Calculated properties

At the MACE-MPA-0 (machine-learned potential) level, ZrTaSi2 (Pmmm) shows an isotropic shear modulus μ (Hill approximation) of 54.61 GPa, an E_Hill of 145.2 GPa, a Hill-averaged Poisson ratio of 0.330, a longitudinal acoustic velocity (polycrystalline average) of 5.154 km s⁻¹, a v_t (polycrystal) of 2.597 km s⁻¹ and a θ_D^el of 338.3 K.
According to r2SCAN, CoMn3Te4 (C2/m) (remark: doubtful: it includes the strain energy of another functional's geometry) has a ΔE_f of -0.4 eV per atom.